compound & space group & system & functional & net spin moment [μB/atom] \\
\hline
tetragonal Pd2Co3Pt2Ni & I-4m2, no. 119 & -1.5% biaxial strain in the (100) plane & r²SCAN & 1.10 \\